We ran r²SCAN on O interstitial at the asymmetric Σ27 (1 -4 1)/(-11 -4 5) grain boundary in fcc Ir (35.4° misorientation) (number 112 of 123 candidate sites, most stable first, ranked by a machine-learned force field, solute areal density 1.06 nm⁻²) and found that its nearest-neighbour O–Ir spacing (minimum) is 1.97 Å, its q_Bader(O solute) is -0.94 e and its V_Vor of solute O is 11.9 Å^3.